Relaxed structures from a DFT study of the etch step (*O)3SiCl + HF(g) → (*O)2SiClF + *OH (HF breaking the Si-O back bond) on α-cristobalite SiO2(101) with 4.9 Cl per nm²

They can include metastable forms, forms that only their symmetry keeps from distorting, and reference structures, such as a clean host or a free molecule. Many lattices were held, and may come from another functional. Learned potentials proposed many of the starting structures, and made any amorphous part.

A slab (8 Cl, 1 F, 9 H, 56 O and 32 Si atoms), relaxed in r2SCAN+rVV10 with the first 40 atoms held:
106
Lattice="12.8567 0 0 -2.0524 12.6918 0 0 0 22.5" pbc="T T F"
H 7.08 2.814 6
H 3.353 5.987 6
H -0.375 9.16 6
H 8.755 12.333 6
H 1.73 0.184 6.474
H 10.859 3.357 6.474
H 7.132 6.53 6.474
H 3.405 9.703 6.474
O 5.86 1.102 7.332
O 2.133 4.275 7.332
O 11.262 7.448 7.332
O 7.535 10.621 7.332
Si 6.589 2.542 7.355
Si 2.862 5.715 7.355
Si -0.866 8.888 7.355
Si 8.264 12.061 7.355
Si 2.254 0.295 7.843
O 9.267 0.518 7.774
Si 11.383 3.467 7.843
O 5.539 3.691 7.774
Si 7.656 6.64 7.843
O 1.812 6.864 7.774
Si 3.929 9.813 7.843
O 10.941 10.037 7.774
O 0 2.816 7.898
O 9.129 5.989 7.898
O 5.402 9.162 7.898
O 1.675 12.335 7.898
Si 5.232 0.017 8.345
O 2.383 1.84 8.29
Si 1.505 3.19 8.345
O 11.512 5.013 8.29
Si 10.634 6.363 8.345
O 7.785 8.186 8.29
Si 6.907 9.536 8.345
O 4.058 11.358 8.29
O 7.806 2.577 8.414
O 4.078 5.75 8.414
O 0.351 8.923 8.414
O 9.481 12.096 8.414
Si 9.103 1.72 8.845
Si 5.377 4.891 8.845
Si 1.649 8.065 8.842
Si 10.778 11.237 8.842
O 10.409 2.672 8.869
O 6.68 5.848 8.866
O 2.953 9.02 8.867
O -0.774 12.193 8.868
O 5.262 0.648 9.833
O 1.537 3.811 9.838
O 10.672 7.011 9.828
O 6.956 10.162 9.833
O 8.898 1.13 10.336
O 5.183 4.284 10.325
O 1.448 7.459 10.322
O 10.573 10.631 10.322
Si 4.76 0.393 11.345
O 9.459 5.271 11.316
Si 10.171 6.722 11.336
Si 6.453 9.904 11.342
O 0.306 2.119 11.398
Si 1.043 3.557 11.353
O 5.694 8.482 11.385
O 1.972 11.649 11.385
O 5.426 11.081 11.745
O 11.03 0.623 11.812
Si 9.563 1.292 11.799
O 3.729 1.554 11.778
O 7.321 3.803 11.806
Si 5.844 4.454 11.793
O 0 4.713 11.776
O 3.584 6.96 11.795
Si 2.111 7.622 11.787
O 9.116 7.857 11.795
O -0.141 10.13 11.787
Si -1.618 10.784 11.786
O 9.699 2.836 12.247
O 5.995 6.015 12.178
O 2.265 9.181 12.184
O -1.479 12.34 12.198
Si 12.524 0.972 12.329
Si 8.806 4.182 12.312
Si 5.069 7.324 12.315
Si 1.342 10.494 12.314
O 6.015 0.446 12.359
O 2.289 3.626 12.376
O 11.413 6.787 12.366
O 7.696 9.96 12.368
Si 3.577 2.768 12.841
O 4.886 3.705 12.844
Si -0.156 5.931 12.831
O 1.157 6.867 12.839
Si 8.973 9.088 12.837
O 10.296 10.009 12.835
Si 5.235 12.268 12.819
O 8.606 0.529 12.869
Cl 8.803 4.933 14.181
Cl 5.009 7.92 14.244
Cl 1.272 11.094 14.241
Cl 12.458 1.572 14.257
H 8.073 1.658 14.362
Cl 3.306 2.074 14.708
F 7.388 2.183 14.709
Cl -0.414 5.246 14.705
Cl 8.695 8.45 14.725
Cl 4.974 11.541 14.676

A slab (8 Cl, 1 F, 9 H, 56 O and 32 Si atoms), relaxed in r2SCAN+rVV10 with the first 40 atoms held:
106
Lattice="12.8567 0 0 -2.0524 12.6918 0 0 0 22.5" pbc="T T F"
H 7.08 2.814 6
H 3.353 5.987 6
H -0.375 9.16 6
H 8.755 12.333 6
H 1.73 0.184 6.474
H 10.859 3.357 6.474
H 7.132 6.53 6.474
H 3.405 9.703 6.474
O 5.86 1.102 7.332
O 2.133 4.275 7.332
O 11.262 7.448 7.332
O 7.535 10.621 7.332
Si 6.589 2.542 7.355
Si 2.862 5.715 7.355
Si -0.866 8.888 7.355
Si 8.264 12.061 7.355
Si 2.254 0.295 7.843
O 9.267 0.518 7.774
Si 11.383 3.467 7.843
O 5.539 3.691 7.774
Si 7.656 6.64 7.843
O 1.812 6.864 7.774
Si 3.929 9.813 7.843
O 10.941 10.037 7.774
O 0 2.816 7.898
O 9.129 5.989 7.898
O 5.402 9.162 7.898
O 1.675 12.335 7.898
Si 5.232 0.017 8.345
O 2.383 1.84 8.29
Si 1.505 3.19 8.345
O 11.512 5.013 8.29
Si 10.634 6.363 8.345
O 7.785 8.186 8.29
Si 6.907 9.536 8.345
O 4.058 11.358 8.29
O 7.806 2.577 8.414
O 4.078 5.75 8.414
O 0.351 8.923 8.414
O 9.481 12.096 8.414
Si 9.109 1.721 8.841
O 10.384 2.707 8.848
Si 5.376 4.89 8.839
Si 1.648 8.063 8.849
Si 10.769 11.236 8.836
O 6.677 5.85 8.863
O 2.951 9.023 8.867
O -0.776 12.187 8.871
O 1.567 3.867 9.811
O 10.669 6.965 9.846
O 6.941 10.17 9.844
O 5.275 0.608 9.852
O 9.043 1.107 10.336
O 5.206 4.259 10.314
O 1.466 7.465 10.339
O 10.48 10.607 10.29
O 11.608 1.376 11.136
Si 4.785 0.426 11.377
Si 1.393 3.639 11.394
O 9.799 5.064 11.437
Si 10.322 6.592 11.378
Si 6.544 9.936 11.392
O 5.651 8.599 11.467
O 1.919 11.731 11.504
Si 10.052 1.268 11.596
O 7.494 3.873 11.569
O -0.151 10.125 11.564
O 1.139 2.07 11.654
Si 6.016 4.495 11.696
Si -1.645 10.73 11.72
O 3.901 1.698 11.789
O 3.643 7.021 11.764
Si 2.159 7.648 11.793
O 0.201 4.586 11.932
O 9.206 7.623 11.925
O 5.663 11.179 11.932
O 6.109 6.078 11.985
O -1.54 12.279 12.148
Si -0.025 1.098 12.167
O 2.738 4.001 12.216
O 2.227 9.218 12.195
Si 8.916 4.034 12.313
O 11.626 6.753 12.309
Si 5.135 7.322 12.289
Si 1.243 10.495 12.285
O 6.033 0.395 12.407
O 9.629 2.601 12.408
O 7.818 9.779 12.351
O 8.043 12.633 12.51
Si 3.823 2.953 12.806
O 10.4 9.856 12.797
O 5.235 3.727 12.883
Si -0.002 5.884 12.884
O 1.3 6.831 12.884
Si 9.08 8.933 12.866
Si 4.956 12.021 13.094
H 7.631 12.653 13.378
F 8.007 0.204 13.968
Cl 12.381 1.591 14.085
Cl 8.658 4.75 14.187
Cl 0.808 10.984 14.204
Cl 5.143 7.609 14.29
Cl 4.091 10.832 14.456
Cl 3.322 2.317 14.651
Cl -0.374 5.303 14.775
Cl 8.813 8.405 14.792

A slab (8 Cl, 1 F, 9 H, 56 O and 32 Si atoms), relaxed in r2SCAN+rVV10 with the first 40 atoms held:
106
Lattice="12.8567 0 0 -2.0524 12.6918 0 0 0 22.5" pbc="T T F"
H 7.08 2.814 6
H 3.353 5.987 6
H -0.375 9.16 6
H 8.755 12.333 6
H 1.73 0.184 6.474
H 10.859 3.357 6.474
H 7.132 6.53 6.474
H 3.405 9.703 6.474
O 5.86 1.102 7.332
O 2.133 4.275 7.332
O 11.262 7.448 7.332
O 7.535 10.621 7.332
Si 6.589 2.542 7.355
Si 2.862 5.715 7.355
Si -0.866 8.888 7.355
Si 8.264 12.061 7.355
Si 2.254 0.295 7.843
O 9.267 0.518 7.774
Si 11.383 3.467 7.843
O 5.539 3.691 7.774
Si 7.656 6.64 7.843
O 1.812 6.864 7.774
Si 3.929 9.813 7.843
O 10.941 10.037 7.774
O 0 2.816 7.898
O 9.129 5.989 7.898
O 5.402 9.162 7.898
O 1.675 12.335 7.898
Si 5.232 0.017 8.345
O 2.383 1.84 8.29
Si 1.505 3.19 8.345
O 11.512 5.013 8.29
Si 10.634 6.363 8.345
O 7.785 8.186 8.29
Si 6.907 9.536 8.345
O 4.058 11.358 8.29
O 7.806 2.577 8.414
O 4.078 5.75 8.414
O 0.351 8.923 8.414
O 9.481 12.096 8.414
Si 9.104 1.719 8.846
Si 5.376 4.892 8.842
Si 1.649 8.065 8.843
Si 10.778 11.237 8.843
O 10.409 2.674 8.866
O 6.68 5.847 8.87
O 2.954 9.02 8.868
O -0.774 12.194 8.867
O 5.271 0.653 9.83
O 1.541 3.823 9.832
O 10.676 7.007 9.829
O 6.935 10.165 9.834
O 8.909 1.124 10.33
O 5.174 4.284 10.328
O 1.448 7.457 10.323
O 10.58 10.629 10.322
Si 4.797 0.366 11.344
O 9.509 5.255 11.346
Si 10.199 6.714 11.344
O 0.399 2.104 11.426
Si 1.087 3.559 11.356
O 5.75 8.442 11.39
Si 6.459 9.894 11.353
O 2.015 11.621 11.372
O 11.083 0.633 11.755
Si 9.592 1.26 11.792
O 3.739 1.507 11.786
O 7.358 3.806 11.763
Si 5.877 4.437 11.773
O 0.033 4.689 11.812
O 3.604 6.955 11.766
Si 2.129 7.612 11.781
O 9.136 7.837 11.808
O -0.118 10.12 11.765
Si -1.597 10.771 11.783
O 5.405 11.025 11.805
O 9.727 2.807 12.235
O 5.98 5.979 12.223
O 2.281 9.165 12.193
O -1.45 12.322 12.205
O 6.055 0.441 12.347
Si 12.558 0.96 12.323
O 2.379 3.663 12.329
Si 8.842 4.148 12.313
Si 5.079 7.312 12.318
O 7.729 9.961 12.348
Si 1.361 10.482 12.305
O 11.457 6.79 12.354
O 8.678 0.444 12.83
Si 3.603 2.739 12.817
O 4.988 3.596 12.849
Si -0.128 5.926 12.843
O 1.196 6.844 12.845
Si 8.992 9.083 12.834
O 10.327 9.986 12.833
Si 5.272 12.264 12.847
H 6.179 2.724 14.046
Cl 8.781 4.864 14.196
Cl 4.983 7.925 14.239
Cl 1.274 11.105 14.224
Cl 12.454 1.554 14.251
F 6.887 2.275 14.455
Cl 3.304 2.099 14.701
Cl -0.412 5.27 14.724
Cl 8.694 8.45 14.721
Cl 4.973 11.585 14.715

A slab (8 Cl, 1 F, 9 H, 56 O and 32 Si atoms), relaxed in r2SCAN+rVV10 with the first 40 atoms held:
106
Lattice="12.8567 0 0 -2.0524 12.6918 0 0 0 22.5" pbc="T T F"
H 7.08 2.814 6
H 3.353 5.987 6
H -0.375 9.16 6
H 8.755 12.333 6
H 1.73 0.184 6.474
H 10.859 3.357 6.474
H 7.132 6.53 6.474
H 3.405 9.703 6.474
O 5.86 1.102 7.332
O 2.133 4.275 7.332
O 11.262 7.448 7.332
O 7.535 10.621 7.332
Si 6.589 2.542 7.355
Si 2.862 5.715 7.355
Si -0.866 8.888 7.355
Si 8.264 12.061 7.355
Si 2.254 0.295 7.843
O 9.267 0.518 7.774
Si 11.383 3.467 7.843
O 5.539 3.691 7.774
Si 7.656 6.64 7.843
O 1.812 6.864 7.774
Si 3.929 9.813 7.843
O 10.941 10.037 7.774
O 0 2.816 7.898
O 9.129 5.989 7.898
O 5.402 9.162 7.898
O 1.675 12.335 7.898
Si 5.232 0.017 8.345
O 2.383 1.84 8.29
Si 1.505 3.19 8.345
O 11.512 5.013 8.29
Si 10.634 6.363 8.345
O 7.785 8.186 8.29
Si 6.907 9.536 8.345
O 4.058 11.358 8.29
O 7.806 2.577 8.414
O 4.078 5.75 8.414
O 0.351 8.923 8.414
O 9.481 12.096 8.414
Si 9.103 1.719 8.845
Si 5.377 4.892 8.845
Si 1.649 8.066 8.841
Si 10.778 11.237 8.842
O 10.409 2.671 8.868
O 6.68 5.849 8.866
O 2.954 9.021 8.868
O -0.774 12.193 8.868
O 5.264 0.65 9.833
O 1.538 3.81 9.838
O 10.675 7.012 9.828
O 6.955 10.162 9.833
O 8.899 1.128 10.336
O 5.185 4.284 10.325
O 1.446 7.459 10.321
O 10.572 10.631 10.322
Si 4.763 0.393 11.345
O 9.464 5.274 11.32
Si 10.177 6.725 11.336
Si 6.457 9.905 11.344
O 0.309 2.12 11.403
Si 1.045 3.557 11.354
O 5.701 8.483 11.393
O 1.973 11.649 11.379
O 5.431 11.083 11.747
O 11.032 0.621 11.811
Si 9.564 1.292 11.798
O 3.731 1.552 11.78
O 7.325 3.806 11.808
Si 5.847 4.455 11.793
O 0.004 4.715 11.775
O 3.587 6.961 11.787
Si 2.114 7.624 11.783
O 9.121 7.859 11.796
O -0.139 10.13 11.782
Si -1.615 10.784 11.785
O 9.704 2.837 12.242
O 5.995 6.015 12.181
O 2.268 9.183 12.179
O -1.476 12.34 12.196
Si 12.524 0.97 12.33
Si 8.811 4.182 12.313
Si 5.069 7.324 12.317
Si 1.344 10.495 12.309
O 6.014 0.441 12.363
O 2.293 3.629 12.373
O 11.419 6.789 12.365
O 7.704 9.966 12.365
Si 3.579 2.769 12.839
O 4.889 3.704 12.843
Si -0.15 5.933 12.83
O 1.163 6.869 12.839
Si 8.978 9.091 12.837
O 10.302 10.009 12.837
Si 5.239 12.27 12.822
O 8.606 0.535 12.87
Cl 8.812 4.923 14.186
Cl 4.993 7.916 14.246
Cl 1.276 11.1 14.235
Cl 12.456 1.567 14.259
H 8.043 1.682 14.369
Cl 3.306 2.081 14.709
F 7.334 2.193 14.688
Cl -0.407 5.247 14.704
Cl 8.692 8.452 14.724
Cl 4.988 11.54 14.679

A slab (8 Cl, 1 F, 9 H, 56 O and 32 Si atoms), relaxed in r2SCAN+rVV10 with the first 40 atoms held:
106
Lattice="12.8567 0 0 -2.0524 12.6918 0 0 0 22.5" pbc="T T F"
H 7.08 2.814 6
H 3.353 5.987 6
H -0.375 9.16 6
H 8.755 12.333 6
H 1.73 0.184 6.474
H 10.859 3.357 6.474
H 7.132 6.53 6.474
H 3.405 9.703 6.474
O 5.86 1.102 7.332
O 2.133 4.275 7.332
O 11.262 7.448 7.332
O 7.535 10.621 7.332
Si 6.589 2.542 7.355
Si 2.862 5.715 7.355
Si -0.866 8.888 7.355
Si 8.264 12.061 7.355
Si 2.254 0.295 7.843
O 9.267 0.518 7.774
Si 11.383 3.467 7.843
O 5.539 3.691 7.774
Si 7.656 6.64 7.843
O 1.812 6.864 7.774
Si 3.929 9.813 7.843
O 10.941 10.037 7.774
O 0 2.816 7.898
O 9.129 5.989 7.898
O 5.402 9.162 7.898
O 1.675 12.335 7.898
Si 5.232 0.017 8.345
O 2.383 1.84 8.29
Si 1.505 3.19 8.345
O 11.512 5.013 8.29
Si 10.634 6.363 8.345
O 7.785 8.186 8.29
Si 6.907 9.536 8.345
O 4.058 11.358 8.29
O 7.806 2.577 8.414
O 4.078 5.75 8.414
O 0.351 8.923 8.414
O 9.481 12.096 8.414
Si 9.103 1.718 8.843
Si 5.376 4.892 8.841
Si 1.65 8.065 8.843
Si 10.779 11.238 8.843
O 10.407 2.676 8.868
O 6.681 5.847 8.867
O 2.954 9.02 8.867
O -0.774 12.194 8.867
O 5.266 0.648 9.834
O 1.541 3.823 9.833
O 10.667 6.988 9.837
O 6.943 10.168 9.833
O 8.903 1.116 10.325
O 5.178 4.285 10.321
O 1.452 7.459 10.324
O 10.582 10.631 10.324
Si 6.45 9.918 11.349
Si 4.784 0.394 11.354
O 0.326 2.127 11.392
Si 1.056 3.566 11.35
O 9.461 5.3 11.421
Si 10.186 6.742 11.355
O 5.727 8.476 11.395
O 1.992 11.651 11.395
O 11.061 0.615 11.769
Si 9.579 1.257 11.786
O 3.747 1.553 11.787
O 7.32 3.789 11.787
Si 5.843 4.452 11.783
O 0.009 4.719 11.78
O 3.604 6.962 11.781
Si 2.129 7.623 11.784
O 9.139 7.891 11.783
O -0.126 10.131 11.785
Si -1.599 10.792 11.785
O 5.406 11.067 11.778
O 9.72 2.817 12.201
O 6.011 6.009 12.178
O 2.278 9.179 12.185
O -1.448 12.349 12.187
Si 12.54 0.973 12.311
Si 8.805 4.132 12.305
Si 5.086 7.322 12.315
Si 1.357 10.495 12.318
O 6.039 0.457 12.363
O 2.306 3.637 12.366
O 11.444 6.816 12.363
O 7.709 9.986 12.361
O 8.653 0.482 12.843
Si 3.586 2.77 12.841
O 4.895 3.711 12.847
Si -0.137 5.942 12.829
O 1.187 6.859 12.844
Si 8.984 9.117 12.83
O 10.31 10.033 12.843
Si 5.258 12.281 12.845
Cl 12.448 1.571 14.238
Cl 5.008 7.904 14.247
Cl 1.277 11.088 14.246
Cl 8.715 4.726 14.259
Cl 3.293 2.094 14.711
F 6.887 2.168 14.709
Cl -0.433 5.263 14.702
Cl 8.701 8.43 14.702
Cl 4.979 11.555 14.698
H 7.389 2.947 14.792

A slab (8 Cl, 1 F, 9 H, 56 O and 32 Si atoms), relaxed in r2SCAN+rVV10 with the first 40 atoms held:
106
Lattice="12.8567 0 0 -2.0524 12.6918 0 0 0 22.5" pbc="T T F"
H 7.08 2.814 6
H 3.353 5.987 6
H -0.375 9.16 6
H 8.755 12.333 6
H 1.73 0.184 6.474
H 10.859 3.357 6.474
H 7.132 6.53 6.474
H 3.405 9.703 6.474
O 5.86 1.102 7.332
O 2.133 4.275 7.332
O 11.262 7.448 7.332
O 7.535 10.621 7.332
Si 6.589 2.542 7.355
Si 2.862 5.715 7.355
Si -0.866 8.888 7.355
Si 8.264 12.061 7.355
Si 2.254 0.295 7.843
O 9.267 0.518 7.774
Si 11.383 3.467 7.843
O 5.539 3.691 7.774
Si 7.656 6.64 7.843
O 1.812 6.864 7.774
Si 3.929 9.813 7.843
O 10.941 10.037 7.774
O 0 2.816 7.898
O 9.129 5.989 7.898
O 5.402 9.162 7.898
O 1.675 12.335 7.898
Si 5.232 0.017 8.345
O 2.383 1.84 8.29
Si 1.505 3.19 8.345
O 11.512 5.013 8.29
Si 10.634 6.363 8.345
O 7.785 8.186 8.29
Si 6.907 9.536 8.345
O 4.058 11.358 8.29
O 7.806 2.577 8.414
O 4.078 5.75 8.414
O 0.351 8.923 8.414
O 9.481 12.096 8.414
Si 9.1 1.717 8.846
Si 5.377 4.894 8.845
Si 1.649 8.066 8.841
Si 10.781 11.238 8.845
O 10.407 2.667 8.87
O 6.682 5.847 8.866
O 2.954 9.021 8.864
O -0.773 12.195 8.864
O 1.51 3.828 9.83
O 10.654 7.01 9.829
O 7.016 10.14 9.827
O 5.291 0.621 9.851
O 8.856 1.102 10.328
O 5.172 4.308 10.332
O 1.439 7.468 10.32
O 10.601 10.649 10.332
H 5.448 11.911 10.82
Si 0.955 3.65 11.334
Si 10.092 6.835 11.333
Si 6.374 9.986 11.303
Si 4.724 0.502 11.363
O 0.172 2.241 11.421
O 9.298 5.428 11.386
O 5.61 8.571 11.433
O 5.293 11.186 11.439
O 1.927 11.775 11.501
O 3.665 1.696 11.643
O -0.053 4.857 11.698
O 9.088 8.047 11.701
O 10.955 0.666 11.844
Si 9.496 1.354 11.803
Si 5.78 4.521 11.817
Si 2.065 7.691 11.794
Si -1.654 10.883 11.816
O 7.245 3.841 11.893
O 3.527 7.008 11.86
O -0.179 10.234 11.92
O 9.673 2.935 12.091
O 2.231 9.259 12.132
O 5.941 6.086 12.182
O -1.517 12.458 12.155
Si 12.444 1.055 12.339
Si 8.75 4.239 12.323
O 5.929 0.695 12.412
O 2.188 3.719 12.372
O 11.316 6.873 12.388
Si 5.014 7.396 12.357
O 7.57 10.075 12.388
Si 1.332 10.571 12.388
Si 3.482 2.845 12.776
Si -0.229 6.029 12.804
O 1.065 6.99 12.844
Si 8.884 9.226 12.799
O 10.187 10.179 12.848
O 8.537 0.667 12.89
O 4.781 3.798 12.852
Si 7.07 0.46 13.519
F 4.914 11.719 14.157
Cl 12.389 1.605 14.28
Cl 8.806 4.808 14.257
Cl 4.973 7.978 14.289
Cl 1.377 11.057 14.347
Cl 3.192 2.031 14.595
Cl 8.639 8.453 14.643
Cl -0.453 5.262 14.652
Cl 6.824 1.787 15.017

A slab (8 Cl, 1 F, 9 H, 56 O and 32 Si atoms), relaxed in r2SCAN+rVV10 with the first 40 atoms held:
106
Lattice="12.8567 0 0 -2.0524 12.6918 0 0 0 22.5" pbc="T T F"
H 7.08 2.814 6
H 3.353 5.987 6
H -0.375 9.16 6
H 8.755 12.333 6
H 1.73 0.184 6.474
H 10.859 3.357 6.474
H 7.132 6.53 6.474
H 3.405 9.703 6.474
O 5.86 1.102 7.332
O 2.133 4.275 7.332
O 11.262 7.448 7.332
O 7.535 10.621 7.332
Si 6.589 2.542 7.355
Si 2.862 5.715 7.355
Si -0.866 8.888 7.355
Si 8.264 12.061 7.355
Si 2.254 0.294 7.843
O 9.266 0.518 7.774
Si 11.383 3.467 7.843
O 5.539 3.691 7.774
Si 7.656 6.64 7.843
O 1.812 6.864 7.774
Si 3.929 9.813 7.843
O 10.942 10.037 7.774
O 0 2.816 7.898
O 9.129 5.989 7.898
O 5.402 9.162 7.898
O 1.675 12.335 7.898
Si 5.232 0.017 8.345
O 2.383 1.84 8.29
Si 1.505 3.19 8.345
O 11.512 5.013 8.29
Si 10.634 6.363 8.345
O 7.785 8.186 8.29
Si 6.907 9.536 8.345
O 4.058 11.358 8.29
O 7.806 2.577 8.414
O 4.078 5.75 8.414
O 0.351 8.923 8.414
O 9.48 12.096 8.414
Si 9.101 1.716 8.847
Si 5.378 4.893 8.846
Si 1.65 8.067 8.839
Si 10.78 11.239 8.843
O 10.408 2.671 8.868
O 6.683 5.846 8.868
O 2.955 9.019 8.869
O -0.773 12.195 8.868
O 5.262 0.641 9.84
O 1.521 3.816 9.836
O 10.667 6.998 9.834
O 6.951 10.176 9.826
O 8.882 1.118 10.329
O 5.185 4.301 10.336
O 1.442 7.46 10.318
O 10.597 10.635 10.326
Si 4.745 0.415 11.349
Si 0.988 3.563 11.337
Si 10.15 6.746 11.342
O 5.871 8.27 11.275
Si 6.412 9.805 11.297
O 0.233 2.137 11.38
O 9.401 5.312 11.361
O 2.04 11.637 11.454
O 5.179 10.796 11.633
O 3.607 1.512 11.706
O 10.988 0.591 11.827
Si 9.527 1.278 11.799
O 7.3 3.761 11.848
Si 5.811 4.391 11.825
O -0.044 4.73 11.756
O 3.595 6.968 11.767
Si 2.113 7.615 11.778
O 9.115 7.907 11.768
Si -1.628 10.816 11.803
O -0.143 10.175 11.853
O 9.708 2.842 12.183
O 2.255 9.168 12.196
O -1.494 12.376 12.201
Si 12.474 0.985 12.326
Si 8.796 4.164 12.317
O 5.925 5.914 12.344
Si 5.093 7.285 12.283
O 5.953 0.637 12.391
O 2.231 3.623 12.368
O 11.396 6.808 12.372
O 7.625 9.962 12.359
Si 1.356 10.495 12.358
H 4.727 10.597 12.463
Si 3.488 2.707 12.794
O 4.842 3.577 12.817
Si -0.174 5.942 12.821
O 1.16 6.849 12.826
Si 8.931 9.128 12.817
O 10.246 10.064 12.834
O 8.571 0.541 12.865
Si 7.1 0.45 13.492
Cl 4.998 8.141 14.12
Cl 12.405 1.606 14.248
Cl 8.799 4.825 14.226
F 4.874 11.718 14.165
Cl 1.348 11.057 14.3
Cl 3.194 1.987 14.652
Cl -0.423 5.256 14.697
Cl 8.673 8.444 14.695
Cl 6.902 1.809 14.961
